Computed values

With r²SCAN, we obtain for NbVO₅ in #9 (uniaxially strained by +3% along [010]) a lattice constant a of 12.27 Å, a unit-cell parameter b of 4.924 Å, a length of lattice vector c of 5.459 Å, a theoretical density of 4.660 g/cm^3, an average nearest-neighbor distance ⟨dNN⟩ of 1.774 Å and a shortest center-to-vertex distance in the O coordination polyhedron of 1.628 Å. With GGA-PBEsol, we obtain for RuIr₆Ni in #123 a density of states N(E) averaged over approximately EF ± 0.2 eV of 1.018 states/eV per atom, a GH of 217.8 GPa, an E_Hill of 543.9 GPa, a C11 of 590.4 GPa, a C12 of 250.2 GPa and a C13 of 245.3 GPa.